| Formula | Symmetry | System | Method | Surface energy [J m-2] |
|---|---|---|---|---|
| rock-salt SnSb | Fm-3m | (100) surface | r2SCAN | 0.3 |